Simulation summary

According to r2SCAN on r2SCAN+rVV10 geometries, a surface N atom (bonded to H and Si, and to Si of the adsorbate; accepting an H bond from N, donating an H bond to N; level with the adsorbate-free surface's top heavy atom) beside the adsorbed product of the step N-H* + SiMe3Cl → N-SiMe3* + HCl on β-Si3N4(0001) with 6.0 NH2 and 6.0 NH per nm² (coverage 0.67 per nm²) (remark: the product may have lower forms) has a N Bader charge (ground state) of -2.04 e and a Bader atomic charge q(N) in the core-hole final state, hole charge counted of -1.60 e. According to DFT (r2SCAN), O on N's site next to a vacancy of Ga in wurtzite GaN (space group P63mc) (charge -2, atom: N with 3 Ga at 1.85 Å, 2.1 Å from the defect) has a net Bader charge on N in the ground state of -1.58 e and a defect-induced change in the Bader charge on nitrogen of 0.03 e. At the r2SCAN on r2SCAN+rVV10 geometries level, an N atom (bonded to 2 C and Si) of intact adsorbed SiMe3(NEt2) on (2×2)-O/Ru(0001) (0.25 ML, hcp hollow) (coverage = 0.99/nm2) (remark: the hole is probably overscreened in this small cell) shows a Bader atomic charge q(N) in the core-hole final state, hole charge counted of -1.33 e and a gain in QTAIM electron population of the adsorbate due to the core hole (exaggerates the charge transfer) of 0.31. According to r2SCAN on r2SCAN+rVV10 geometries, an N atom (in C4H12NSi; bonded to H, C and Si; accepting an H bond from O, donating an H bond to O) of the adsorbed product of the step O-H* + SiH2(NHtBu)2 → O-SiH2(NHtBu)* + tBuNH2 on α-cristobalite SiO2(101) with 4.9 single silanols per nm² (coverage 0.61 per nm²) (remark: the product may have lower forms) has a N Bader charge (ground state) of -1.58 e, a Bader atomic charge q(N) in the core-hole final state, hole charge counted of -1.36 e and a gain in QTAIM electron population of the adsorbate due to the core hole (exaggerates the charge transfer) of 0.14.